First-principles data

rev-vdW-DF2 predicts that RuO2/RuAl(100) (Al-terminated) has a minimum adsorbate–surface Ru–Al distance of 2.59 Å, a shortest bond between an Ru atom of the adsorbate and an Ru atom of the surface of 2.85 Å, a minimum adsorbate–surface O–Al distance of 1.78 Å and a Ru-O bond length of the adsorbed species of 1.89 Å.